Computed values

## amorphous InGaZnO4, Zn atom (neighbours O at 1.89, 1.89 and 1.98 Å; H at 1.70 Å; nearest metal Ga at 3.12 Å; 1.7 Å from the defect) at interstitial H (charge 0; as H on metal; nearest metals Zn at 1.7 Å, Zn at 1.7 Å, Ga at 3.1 Å, Ga at 3.2 Å and Zn at 3.4 Å)
LAK on r2SCAN geometries results
remark: a learned potential made the glass; the structure isn't a minimum in HSE06; this form is never the stable one in HSE06
s-projected atomic spin population (PAW sphere): -0.008 electrons
α minus β p-electron population in the atom's PAW sphere: 0.011 electrons
n_d↑ − n_d↓ in the atom's PAW sphere: 0.057 electrons

## amorphous In-Ga-Zn oxide (In:Ga:Zn = 2:1:2), In atom (neighbours O at 2.06, 2.06, 2.20, 2.23 and 2.28 Å; nearest metal Zn at 2.98 Å; 7.25 Å from the defect) at an O vacancy holding one H (charge 0; as H on metal; the missing O was bonded to 2 In and 2 Zn; nearest metals Zn at 1.9 Å, In at 2.1 Å, In at 2.3 Å, Zn at 2.4 Å and Ga at 2.7 Å)
r2SCAN results
remark: a learned potential made the glass; it may ionize in a larger cell; this form is never the stable one in HSE06
s-projected atomic spin population (PAW sphere): 0.003 electrons
α minus β p-electron population in the atom's PAW sphere: 0.001 electrons
n_d↑ − n_d↓ in the atom's PAW sphere: 0.000 electrons

## amorphous Ga-Zn-O with Ga:Zn = 1:1, Ga atom (neighbours O at 1.83, 1.85 and 1.92 Å; nearest metal Zn at 2.64 Å; 2.44 Å from the defect) with the most spin in its sphere at an O vacancy holding one H (charge 0; as H on metal; the missing O was bonded to 2 Ga and 2 Zn; nearest metals Zn at 1.9 Å, Zn at 2.0 Å, Ga at 2.4 Å, Ga at 2.4 Å and Zn at 3.1 Å)
HSE06 on r2SCAN geometries results
remark: a learned potential made the glass; this form is never the stable one in HSE06
s-projected atomic spin population (PAW sphere): 0.103 electrons
α minus β p-electron population in the atom's PAW sphere: 0.101 electrons
n_d↑ − n_d↓ in the atom's PAW sphere: 0.012 electrons

## amorphous mixed oxide of indium, gallium and zinc in the atomic proportions 3:2:1, In atom (neighbours O at 2.08, 2.11, 2.12 and 2.18 Å; nearest metal Zn at 2.96 Å; 2.19 Å from the defect) with the most spin in its sphere at an O vacancy holding one H (charge 0; as H on metal; the missing O was bonded to 1 In, 1 Ga and 1 Zn; nearest metals Zn at 1.9 Å, Ga at 1.9 Å, In at 2.2 Å, Ga at 3.3 Å and Ga at 3.8 Å)
LAK on r2SCAN geometries results
remark: a learned potential made the glass; this form is never the stable one in HSE06
s-projected atomic spin population (PAW sphere): 0.075 electrons
α minus β p-electron population in the atom's PAW sphere: 0.064 electrons
n_d↑ − n_d↓ in the atom's PAW sphere: 0.008 electrons

## amorphous Ga-Zn-O with Ga:Zn = 1:2, Zn atom (neighbours O at 1.85, 1.94, 1.96 and 2.06 Å; nearest metal Zn at 2.75 Å; 4.87 Å from the defect) at an O vacancy holding one H (charge 0; as H on metal; the missing O was bonded to 2 Ga and 1 Zn; nearest metals Zn at 1.6 Å, Ga at 1.8 Å, Zn at 3.0 Å, Ga at 3.0 Å and Zn at 3.4 Å)
r2SCAN results
remark: a learned potential made the glass; this form is never the stable one in HSE06
s-projected atomic spin population (PAW sphere): -0.001 electrons
α minus β p-electron population in the atom's PAW sphere: -0.001 electrons
n_d↑ − n_d↓ in the atom's PAW sphere: 0.003 electrons

## amorphous In-Ga-Zn oxide (In:Ga:Zn = 1:3:6), O atom (neighbours Zn at 1.86 Å (which has 3 O), Zn at 1.88 Å (3 O), Zn at 1.97 Å (4 O); 2.98 Å from the defect) at an O vacancy (charge +1; the missing O was bonded to 4 Zn; nearest metals Zn at 1.9 Å, Zn at 2.0 Å, Zn at 2.3 Å, Zn at 2.5 Å and Zn at 2.6 Å)
LAK on r2SCAN geometries results
remark: a learned potential made the glass; it may ionize in a larger cell; this form is never the stable one in HSE06
s-projected atomic spin population (PAW sphere): 0.006 electrons
α minus β p-electron population in the atom's PAW sphere: 0.033 electrons

## amorphous mixed oxide of indium, gallium and zinc in the atomic proportions 4:2:3, O atom (neighbours Ga at 1.92 Å (which has 5 O), Zn at 2.01 Å (4 O), In at 2.15 Å (6 O); 2.89 Å from the defect) at an O vacancy (charge +1; the missing O was bonded to 1 In, 1 Ga and 1 Zn; nearest metals In at 1.5 Å, Zn at 2.1 Å, Zn at 2.8 Å, Ga at 3.2 Å and Ga at 3.4 Å)
LAK on r2SCAN geometries results
remark: a learned potential made the glass; this form is never the stable one in HSE06
s-projected atomic spin population (PAW sphere): 0.006 electrons
α minus β p-electron population in the atom's PAW sphere: 0.054 electrons

## amorphous mixed oxide of indium, gallium and zinc in the atomic proportions 5:1:6, In atom (neighbours O at 2.01, 2.08, 2.19, 2.22 and 2.40 Å; nearest metal In at 3.11 Å; 6.75 Å from the defect) at an O vacancy (charge +1; the missing O was bonded to 2 In and 2 Zn; nearest metals In at 1.7 Å, In at 2.1 Å, Zn at 2.4 Å, Zn at 2.7 Å and Zn at 2.9 Å)
HSE06 on r2SCAN geometries results
remark: a learned potential made the glass; it may ionize in a larger cell; this form is never the stable one in HSE06
s-projected atomic spin population (PAW sphere): 0.001 electrons
α minus β p-electron population in the atom's PAW sphere: 0.000 electrons
n_d↑ − n_d↓ in the atom's PAW sphere: 0.000 electrons